ordered Ga0.6Al0.4As [Imm2, #44] by r2SCAN meta-GGA => crystal density 4.65 g/cm^3, signed distance to the hull of all other phases (positive above) 2 meV/atom, E_coh per atom 3.53 eV per atom